Computed values

Q: What does r2SCAN+rVV10 give for a Cl atom (bonded to 3 Cu of the surface; one of 2 alike) of reacted Cl2 (split into 2 × Cl (on Cu)) on clean (111) surface of copper (adsorbed at a surface density of 1.14 × 10¹⁴ per cm²) (remark: other products may be lower)?
A: The shortest Cl–Cu_surf bond distance is 2.35 Å, the longest Cl–Cu(surf) bond length is 2.37 Å and the vertical offset Δz from the highest non-H atom of the pre-adsorption surface is 1.9 Å.